Calculated properties

r²SCAN gives CuCeK$_2$F$_8$ (P$\bar{1}$) an effective density of valence states at 300 K of 7.4e+20 per cm³, a distance to the next valence band of its spin of 0.22 eV and a distance to the valence top of the other spin of 0.04 eV.
r²SCAN predicts that HgLiKS$_2$ (I$\bar{4}$m2) has an electrons per atom (filled shells, K 3p) of 6.0, a band centre from the valence band top (filled shells, K 3p) of -13.58 eV, an electrons per atom (filled shells, Hg 5d) of 9.9, a band centre from the valence band top (filled shells, Hg 5d) of -6.49 eV, an electrons per atom (filled shells, S 3p) of 5.2 and a band centre from the valence band top (filled shells, S 3p) of -1.78 eV.